Calculated properties

[HSE06] Mo2La3O10 (space group #1): largest magnitude of the magnetisation integrated over one Mo-centred atomic sphere = 0.46 μ_B
[r2SCAN+rVV10 shifted to the HSE06 gap] SnPuNaBr6 (space group #163): refractive index at 589 nm (E ⊥ c) = 2.00, refractive index at 589 nm for light polarized along c = 1.98
[r2SCAN] Mg8Mn (space group I4/mmm): Mn 3d PDOS per atom integrated over occupied states = 5.6, centroid of the occupied Mn 3d PDOS (EF = 0) = -3.58 eV
[r2SCAN+U] CoK2Cl4F2 (space group #12): magnetization M = 0.00 μB/atom